Computed values

When Li_i at the 90° C-core Shockley partial in SiC (F-43m) (Burgers vector 1/6⟨112⟩, line along ⟨110⟩, glide plane (111), core structure: glide set, with the double-period reconstruction, one defect per 12.3 Å of line) is calculated with HSE06 on r²SCAN geometries (remark: not checked against measurements), the most stable charge state (at the core, Fermi level at mid-gap) is 1 e and the most stable charge state (in the bulk, Fermi level at mid-gap) is 1 e.